At the HSE06 on r2SCAN geometries level, ZnSe (F-43m) with Cl on 3.12% of the Se sites (6.9×10²⁰ cm⁻³) (periodic array of neutral dopants, at the undoped r2SCAN lattice, no spin-orbit coupling) (remark: this method missed its lab check; the sampled k-points may miss some valleys) shows an optical bandgap increase of the undoped host with as many excess electrons in a homogeneous neutralizing background of 1.273 eV, an optical mass of the pristine host at the same free-electron density with compensating jellium of 0.364 mₑ and a Drude plasma frequency of the pristine host with the same electron concentration and a uniform compensating background of 1.61 eV.

According to TASK on r2SCAN geometries, InN (P63mc) with Te on 6.25% of the N sites (2.0×10²¹ cm⁻³) (periodic array of neutral dopants, at the undoped r2SCAN lattice, no spin-orbit coupling) (remark: the same calculation in HSE06 missed its lab check) has an absorption-edge blueshift of the pristine host in the rigid-band approximation (RBA) at equivalent electron doping of 2.334 eV, an optical mass m_opt of the unperturbed host bands filled to the same electron concentration of 0.525 mₑ and a rigid-band unscreened plasma energy of the pristine host at equal electron density of 2.30 eV.

At the HSE06 on r2SCAN geometries level, heavily doped ZnTe (F-43m) with 3.12% substitution of Zn by Al ([Al] = 5.6×10²⁰ cm⁻³) (periodic array of neutral dopants, at the undoped r2SCAN+rVV10 lattice, no spin-orbit coupling) (remark: this method missed its lab check; the sampled k-points may miss some valleys) shows an optical bandgap increase of the undoped host with as many excess electrons in a homogeneous neutralizing background of 0.664 eV, an optical mass of the pristine host at the same free-electron density with compensating jellium of 0.244 mₑ and a Drude plasma frequency of the pristine host with the same electron concentration and a uniform compensating background of 1.77 eV.

According to r2SCAN, heavily doped CdTe (F-43m) with 3.12% substitution of Te by P ([P] = 4.5×10²⁰ cm⁻³) (periodic array of neutral dopants, at the undoped r2SCAN+rVV10 lattice, no spin-orbit coupling) (remark: the same calculation in HSE06 missed its lab check) has an increase in the optical absorption threshold energy of 0.211 eV, an optical effective mass of the valence-band holes of 0.628 mₑ and an unscreened plasma energy ħω_p of 0.996 eV.

According to TASK on r2SCAN geometries, heavily doped InAs (F-43m) with 3.12% substitution of As by Sn ([Sn] = 5.6×10²⁰ cm⁻³) (periodic array of neutral dopants, at the undoped r2SCAN+rVV10 lattice, no spin-orbit coupling) (remark: the same calculation in HSE06 missed its lab check) has an increase in the optical absorption threshold energy of 0.197 eV.

According to r2SCAN, Re-doped β-Ga2O3 (C2/m, 4.17% of Ga sites substituted, 1.6×10²¹ cm⁻³) (periodic array of neutral dopants, site beside 6 O, at the undoped r2SCAN lattice, site symmetry m, no spin-orbit coupling) (remark: the same calculation in HSE06 missed its lab check; dopant states pin the Fermi level, so the carrier count is an estimate) has an absorption-edge blueshift of the pristine host in the rigid-band approximation (RBA) at equivalent electron doping of 0.604 eV, an optical mass m_opt of the unperturbed host bands filled to the same electron concentration of 0.350 mₑ and a rigid-band unscreened plasma energy of the pristine host at equal electron density of 1.17 eV.

At the r2SCAN level, cadmium-doped GaAlAs2 (P-4m2) with [Cd_Ga] = 1.4×10²¹ cm⁻³ (12.5% of that sublattice) (ordered alloy, periodic array of neutral dopants, at the undoped r2SCAN lattice, no spin-orbit coupling) (remark: the same calculation in HSE06 missed its lab check) shows an increase in the optical absorption threshold energy of 0.394 eV, an optical effective mass of the valence-band holes of 0.544 mₑ and an unscreened plasma energy ħω_p of 1.86 eV.

According to r2SCAN, ZnTe (F-43m) with 6.25% of the Zn atoms replaced by Na (1.1×10²¹ cm⁻³) (periodic array of neutral dopants, at the undoped r2SCAN+rVV10 lattice, no spin-orbit coupling) (remark: the same calculation in HSE06 missed its lab check) has an increase in the optical absorption threshold energy of 0.458 eV, an optical effective mass of the valence-band holes of 0.637 mₑ and an unscreened plasma energy ħω_p of 1.55 eV.

At the r2SCAN level, GaAlAs2 (P-4m2) with a substitutional Te concentration of 6.8×10²⁰/cm³ (3.12% of As lattice sites) (ordered alloy, periodic array of neutral dopants, at the undoped r2SCAN lattice, no spin-orbit coupling) (remark: the same calculation in HSE06 missed its lab check; the sampled k-points may miss some valleys) shows an optical bandgap increase of the undoped host with as many excess electrons in a homogeneous neutralizing background of 0.365 eV, an optical mass of the pristine host at the same free-electron density with compensating jellium of 0.329 mₑ and a Drude plasma frequency of the pristine host with the same electron concentration and a uniform compensating background of 1.69 eV.

According to LAK on r2SCAN geometries, cubic ZnS (F-43m) containing 8.0×10²⁰ cm⁻³ substitutional Br on S sites (3.12% site fraction) (periodic array of neutral dopants, at the undoped r2SCAN lattice, no spin-orbit coupling) (remark: the same calculation in HSE06 missed its lab check) has an absorption-edge blueshift of the pristine host in the rigid-band approximation (RBA) at equivalent electron doping of 1.041 eV, an optical mass m_opt of the unperturbed host bands filled to the same electron concentration of 0.462 mₑ and a rigid-band unscreened plasma energy of the pristine host at equal electron density of 1.54 eV.

According to r2SCAN, heavily doped GaSb (F-43m) with 3.12% substitution of Ga by Hg ([Hg] = 5.5×10²⁰ cm⁻³) (periodic array of neutral dopants, at the undoped r2SCAN+rVV10 lattice, no spin-orbit coupling) (remark: the same calculation in HSE06 missed its lab check) has a ΔE_BM (pristine host, rigid-band model, equal hole density) of 0.487 eV, a hole optical mass from rigid-band filling of the pure host to the same carrier concentration of 0.320 mₑ and an unscreened plasma frequency ħω_p (rigid-band model of the undoped host, same hole density) of 1.54 eV.

According to TASK on r2SCAN geometries, ZnTe (F-43m) with Cl on 6.25% of the Te sites (1.1×10²¹ cm⁻³) (periodic array of neutral dopants, at the undoped r2SCAN+rVV10 lattice, no spin-orbit coupling) (remark: the same calculation in HSE06 missed its lab check) has an absorption-edge blueshift of the pristine host in the rigid-band approximation (RBA) at equivalent electron doping of 0.683 eV, an optical mass m_opt of the unperturbed host bands filled to the same electron concentration of 0.304 mₑ and a rigid-band unscreened plasma energy of the pristine host at equal electron density of 2.25 eV.

According to LAK on r2SCAN geometries, InGaZnO4 (R3m) with Ta on 4% of the In sites (4.9×10²⁰ cm⁻³) (crystal with Ga and Zn in separate layers, periodic array of neutral dopants, at the undoped r2SCAN lattice, no spin-orbit coupling) (remark: the same calculation in HSE06 missed its lab check) has an absorption-edge blueshift of the pristine host in the rigid-band approximation (RBA) at equivalent electron doping of 1.119 eV, an optical mass m_opt of the unperturbed host bands filled to the same electron concentration of 0.417 mₑ and a rigid-band unscreened plasma energy of the pristine host at equal electron density of 1.80 eV.

At the HSE06 on r2SCAN geometries level, heavily doped InSb (F-43m) with 6.25% substitution of Sb by S ([S] = 9.0×10²⁰ cm⁻³) (periodic array of neutral dopants, at the undoped r2SCAN+rVV10 lattice, no spin-orbit coupling) (remark: this method missed its lab check) shows an absorption-edge blueshift of the pristine host in the rigid-band approximation (RBA) at equivalent electron doping of 1.222 eV, an optical mass m_opt of the unperturbed host bands filled to the same electron concentration of 0.201 mₑ and a rigid-band unscreened plasma energy of the pristine host at equal electron density of 2.49 eV.

According to TASK on r2SCAN geometries, GaSb (F-43m) with 6.25% of the Ga atoms replaced by Ge (1.1×10²¹ cm⁻³) (periodic array of neutral dopants, at the undoped r2SCAN+rVV10 lattice, no spin-orbit coupling) (remark: the same calculation in HSE06 missed its lab check; the sampled k-points may miss some valleys) has an optical bandgap increase of the undoped host with as many excess electrons in a homogeneous neutralizing background of 0.744 eV, an optical mass of the pristine host at the same free-electron density with compensating jellium of 0.202 mₑ and a Drude plasma frequency of the pristine host with the same electron concentration and a uniform compensating background of 2.74 eV.

According to HSE06 on r2SCAN geometries, Mo_Zn-doped Zn2SnO4 (P4122) at 6.25% site fraction, 1.5×10²¹ Mo/cm³ (periodic array of neutral dopants, site beside 6 O, at the undoped r2SCAN lattice, no spin-orbit coupling) (remark: this method missed its lab check) has an absorption-edge blueshift of the pristine host in the rigid-band approximation (RBA) at equivalent electron doping of 1.384 eV, an optical mass m_opt of the unperturbed host bands filled to the same electron concentration of 0.454 mₑ and a rigid-band unscreened plasma energy of the pristine host at equal electron density of 2.17 eV.

According to r2SCAN on r2SCAN+rVV10 geometries, Zn-doped γ-InSe (space group R3m), 2% Zn on the In sublattice, 3.4×10²⁰ cm⁻³ (bulk layered crystal, periodic array of neutral dopants, site beside 3 Se and 1 In (in its layer's lower half, along z), at the undoped r2SCAN+rVV10 lattice, site symmetry 3m, no spin-orbit coupling) (remark: the same calculation in HSE06 missed its lab check; another form is close in energy, and other methods may prefer it) has a ΔE_BM (pristine host, rigid-band model, equal hole density) of 0.469 eV, a hole optical mass from rigid-band filling of the pure host to the same carrier concentration of 0.488 mₑ and an unscreened plasma frequency ħω_p (rigid-band model of the undoped host, same hole density) of 0.980 eV.

According to TASK on r2SCAN geometries, heavily doped CdTe (F-43m) with 6.25% substitution of Te by N ([N] = 9.0×10²⁰ cm⁻³) (periodic array of neutral dopants, at the undoped r2SCAN+rVV10 lattice, no spin-orbit coupling) (remark: the same calculation in HSE06 missed its lab check) has a ΔE_BM (pristine host, rigid-band model, equal hole density) of 0.362 eV, a hole optical mass from rigid-band filling of the pure host to the same carrier concentration of 0.640 mₑ and an unscreened plasma frequency ħω_p (rigid-band model of the undoped host, same hole density) of 1.39 eV.

According to LAK on r2SCAN geometries, N-site-doped AlN (P63mc, [O]/([O]+[N]) = 2.78%, N_O = 1.3×10²¹ cm⁻³) (periodic array of neutral dopants, at the undoped r2SCAN lattice, no spin-orbit coupling) (remark: the same calculation in HSE06 missed its lab check; the sampled k-points may miss some valleys) has an optical bandgap increase of the undoped host with as many excess electrons in a homogeneous neutralizing background of 0.908 eV, an optical mass of the pristine host at the same free-electron density with compensating jellium of 0.499 mₑ and a Drude plasma frequency of the pristine host with the same electron concentration and a uniform compensating background of 1.92 eV.

At the LAK on r2SCAN geometries level, ZnO (P63mc) with Mo on 6.25% of the Zn sites (2.6×10²¹ cm⁻³) (periodic array of neutral dopants, at the undoped r2SCAN lattice, site symmetry m, no spin-orbit coupling) (remark: the same calculation in HSE06 missed its lab check; another form is close in energy, and other methods may prefer it) shows an absorption-edge blueshift of the pristine host in the rigid-band approximation (RBA) at equivalent electron doping of 1.965 eV, an optical mass m_opt of the unperturbed host bands filled to the same electron concentration of 0.579 mₑ and a rigid-band unscreened plasma energy of the pristine host at equal electron density of 2.51 eV.

According to TASK on r2SCAN geometries, ZnTe (F-43m) with 6.25% of the Te atoms replaced by N (1.1×10²¹ cm⁻³) (periodic array of neutral dopants, at the undoped r2SCAN+rVV10 lattice, no spin-orbit coupling) (remark: the same calculation in HSE06 missed its lab check) has an increase in the optical absorption threshold energy of -0.226 eV, an optical effective mass of the valence-band holes of 0.582 mₑ and an unscreened plasma energy ħω_p of 1.62 eV.

According to LAK on r2SCAN geometries, R3m InGaZnO4 with Ge substituted for 4% of the Zn atoms (4.9×10²⁰ cm⁻³) (crystal with Ga and Zn in separate layers, periodic array of neutral dopants, at the undoped r2SCAN lattice, no spin-orbit coupling) (remark: the same calculation in HSE06 missed its lab check) has an absorption-edge blueshift of the pristine host in the rigid-band approximation (RBA) at equivalent electron doping of 1.119 eV, an optical mass m_opt of the unperturbed host bands filled to the same electron concentration of 0.417 mₑ and a rigid-band unscreened plasma energy of the pristine host at equal electron density of 1.80 eV.

According to LAK on r2SCAN geometries, InGaZnO4 (R3m) with Nb on 6.25% of the In sites (7.7×10²⁰ cm⁻³) (crystal with Ga and Zn in separate layers, periodic array of neutral dopants, at the undoped r2SCAN lattice, site symmetry 3m, no spin-orbit coupling) (remark: the same calculation in HSE06 missed its lab check; another form is close in energy, and other methods may prefer it) has an absorption-edge blueshift of the pristine host in the rigid-band approximation (RBA) at equivalent electron doping of 0.979 eV, an optical mass m_opt of the unperturbed host bands filled to the same electron concentration of 0.394 mₑ and a rigid-band unscreened plasma energy of the pristine host at equal electron density of 1.64 eV.

At the TASK on r2SCAN geometries level, heavily doped ZnTe (F-43m) with 1.56% substitution of Zn by Na ([Na] = 2.8×10²⁰ cm⁻³) (periodic array of neutral dopants, at the undoped r2SCAN+rVV10 lattice, no spin-orbit coupling) (remark: the same calculation in HSE06 missed its lab check) shows an increase in the optical absorption threshold energy of 0.171 eV, an optical effective mass of the valence-band holes of 0.569 mₑ and an unscreened plasma energy ħω_p of 0.821 eV.

At the r2SCAN level, InGaZnO4 (R3m) with Ce on 11.1% of the Zn sites (1.4×10²¹ cm⁻³) (crystal with Ga and Zn in separate layers, periodic array of neutral dopants, at the undoped r2SCAN lattice, no spin-orbit coupling) (remark: the same calculation in HSE06 missed its lab check) shows an absorption-edge blueshift of the pristine host in the rigid-band approximation (RBA) at equivalent electron doping of 1.350 eV, an optical mass m_opt of the unperturbed host bands filled to the same electron concentration of 0.467 mₑ and a rigid-band unscreened plasma energy of the pristine host at equal electron density of 2.01 eV.

According to LAK on r2SCAN geometries, GaAlAs2 (P-4m2) with a substitutional Zn concentration of 3.4×10²⁰/cm³ (3.12% of Al lattice sites) (ordered alloy, periodic array of neutral dopants, at the undoped r2SCAN lattice, no spin-orbit coupling) (remark: the same calculation in HSE06 missed its lab check) has a ΔE_BM (pristine host, rigid-band model, equal hole density) of 0.153 eV, a hole optical mass from rigid-band filling of the pure host to the same carrier concentration of 0.483 mₑ and an unscreened plasma frequency ħω_p (rigid-band model of the undoped host, same hole density) of 0.988 eV.

At the TASK on r2SCAN geometries level, heavily doped CdTe (F-43m) with 6.25% substitution of Te by Sb ([Sb] = 9.0×10²⁰ cm⁻³) (periodic array of neutral dopants, at the undoped r2SCAN+rVV10 lattice, no spin-orbit coupling) (remark: the same calculation in HSE06 missed its lab check) shows a ΔE_BM (pristine host, rigid-band model, equal hole density) of 0.362 eV, a hole optical mass from rigid-band filling of the pure host to the same carrier concentration of 0.640 mₑ and an unscreened plasma frequency ħω_p (rigid-band model of the undoped host, same hole density) of 1.39 eV.

At the r2SCAN level, InN (P63mc) with O on 1.39% of the N sites (4.5×10²⁰ cm⁻³) (periodic array of neutral dopants, at the undoped r2SCAN lattice, no spin-orbit coupling) (remark: the same calculation in HSE06 missed its lab check) shows an optical bandgap increase of the undoped host with as many excess electrons in a homogeneous neutralizing background of 1.351 eV, an optical mass of the pristine host at the same free-electron density with compensating jellium of 0.334 mₑ and a Drude plasma frequency of the pristine host with the same electron concentration and a uniform compensating background of 1.36 eV.